First-principles data

Q: What does MS0 give for D022 NbPd3 (space group I4/mmm) (+1.5% biaxial strain in the (110) plane)?
A: The calculated band gap is 0.00 eV.

Q: What does HSE06 give for tetragonal CoLaC<sub>2</sub> (space group P4<sub>1</sub>, #76) (with the lattice vectors of LaRuC<sub>2</sub>)?
A: The calculated band gap is 0.40 eV.

Task: estimate the optPBE-vdW result for tetragonal Al<sub>4</sub>Au<sub>3</sub>Ru (space group P4/mmm, #123).
Answer: volume 15.7 Å³/atom

Q: What does r²SCAN give for TaNb4W5 (space group P4/mmm)?
A: The elastic constant C33 is 377.1 GPa, the elastic constant C44 is 57.73 GPa, the Poisson's ratio (Hill average) is 0.370, the longitudinal speed of sound in a polycrystal is 4.837 km/s, the transverse speed of sound in a polycrystal is 2.199 km/s and the elastic Debye temperature is 288.1 K.

Task: estimate the r2SCAN+rVV10 result for tetragonal WSiSe (space group P4/nmm, #129).
Answer: energy of formation -0.12 eV/atom

Q: What does MACE-MPA-0 (machine-learned potential) give for orthorhombic Mo<sub>5</sub>WTa<sub>6</sub> (space group Immm, #71)?
A: The bulk modulus is 275 GPa.

Task: estimate the r2SCAN+rVV10 result for quaternary Heusler CoFeCrGe (biaxial ε<sub>∥</sub> = -0.8%, (001) plane).
Answer: calculated band gap 0.00 eV

Q: What does PET-OMAD-S (machine-learned potential) give for orthorhombic Nb<sub>4</sub>ScZrHf<sub>2</sub> (space group Cmm2, #35) (ordered Cmm2 structure with 67% unlike-atom pairs)?
A: The volume is 19.6 Å³/atom.

Task: estimate the HSE06 result for tetragonal SnPu<sub>3</sub> (space group P4mm, #99).
Answer: net moment 0.00 μB/atom

Q: What does PBEsol give for cubic AgCo<sub>2</sub>S<sub>4</sub> (space group Fd-3m, #227)?
A: The density of states within about 0.4 eV of the Fermi level is 0.519 states/eV per atom.

Task: estimate the HSE06 result for monoclinic Ga<sub>3</sub>Al<sub>5</sub>Co<sub>6</sub> (space group Pm, #6).
Answer: density of states within about 0.4 eV of the Fermi level 0.453 states/eV per atom

Q: What does PBEsol give for rhombohedral Ni<sub>6</sub>Mn (space group R-3m, #166)?
A: The volume is 10.3 Å³/atom.

Task: estimate the r²SCAN result for rhombohedral HgSnPb<sub>2</sub>Te<sub>4</sub> (space group R-3m, #166).
Answer: lattice constant a 4.530 Å, lattice constant c 43.97 Å, density 7.930 g/cm³ and mean distance to the nearest neighbour 3.165 Å

Q: What does vdW-DF-cx give for trigonal Hf<sub>3</sub>ScC<sub>2</sub>Te<sub>2</sub> (space group P3m1, #156)?
A: The calculated band gap is 0.00 eV.

Q: What does r²SCAN give for orthorhombic AgCo<sub>7</sub> (space group Fmm2, #42)?
A: The density of states within about 0.2 eV of the Fermi level is 0.754 states/eV per atom, the spin polarisation near the Fermi level is -67.29 % and the largest spin moment on one atom is 1.864 μB.

Q: What does r²SCAN give for tetragonal AlPt<sub>2</sub>Ti (space group P4/mmm, #123)?
A: The energy of formation is -1.03 eV/atom.